DFT results

We ran HSE06+D3(BJ) on a two-dimensional crystal of F₆InPt [C2/m] (number of layers: 1) (remark: doubtful: it includes the strain energy of another functional's geometry) and found that its E_form is -1.66 eV/atom.
We ran DFT-PBEsol on Ti substituting for Hf in HfZr4Zn5 [P4/mmm] (1 in 4) and found that its mean density of states in a window of roughly ±0.4 eV centred on E_F is 0.515 states/eV per atom.
When Hf5RuRh4 [P4/mmm] is calculated with GAM (remark: doubtful: it includes the strain energy of another functional's geometry), the E_form is -0.76 eV/atom.
When IrLiMnO₆ [P312] is calculated with r2SCAN+rVV10 (remark: doubtful: the run may have ended in a false, metastable or unconverged electronic or spin state), the net magnetization is 0.55 μ_B/atom.
We ran DFT (LDA) on LaO₆ScTi₂ [R3] and found that its net magnetization is 0.20 μ_B/atom.
When a neutral Al vacancy (6-fold site) in Co2AgCu2Al5 [Cm] (30-atom cell, from the pure elements) is calculated with DFT-PBEsol, the formation enthalpy is 2.66 eV.
We ran PET-OMAD-S+D3(BJ) (machine-learned potential) on the (110) surface of RbKCl2 [Fm-3m] (10.8 Å film) and found that its E_surf is 0.38 J m-2.
When mitrofanovite Pt₃Te₄ is calculated with vdW-DF3-opt2, the mean density of states in a window of roughly ±0.4 eV centred on E_F is 0.346 states/eV per atom.
We ran DFT-r2SCAN on Li substituting for Ge in Ge₂N₂O [Cm] (substitution level 1/12) and found that its net spin magnetic moment per cell is 3 Bohr magnetons and its maximum atom-resolved spin moment is 0.689 Bohr magnetons.
We ran DFT-HSE06 on Ta substituting for Sn in Ca₂SnO₄ (calcium orthostannate) [Pbam] (substitution level 1/4) (remark: doubtful: it includes the strain energy of another functional's geometry) and found that its ΔE_sub is -2.85 eV.
When ZnTiN2 [Pna21] is calculated with HLE16, the calculated energy gap is 2.60 eV.
We ran r2SCAN+rVV10 on CIn₅N₅Sc [P1] (two solute atoms far from each other) (remark: doubtful: the moment doesn't fit the electron count, so bands are partly filled on this k-mesh) and found that its calculated HOMO-LUMO gap is 0.000 eV.
When P substituting for O (next to 2 Ru and 1 W) in RuWO5 [Amm2] (1 in 20) is calculated with AM05 (remark: doubtful: it includes the strain energy of another functional's geometry), the ΔE_sub is 3.99 eV.
When monoclinic sodium hexafluoroferrate is calculated with PBEsol+DMFT, the maximum dynamically screened moment of a d shell in the paramagnetic state is 4.804 Bohr magnetons and the highest instantaneous on-site magnetic moment of the d electrons is 4.822 Bohr magnetons.
We ran DFT-r2SCAN on CoCu₂Ni₂ [I4mm] and found that its calculated energy gap is 0.00 eV.
We ran DFT-HSE06 on Ba₃O₉TiZr₂ [P3̄m1] and found that its calculated maximum gap around the Fermi energy is 4.047 eV and its calculated HOMO-LUMO gap is 4.047 eV.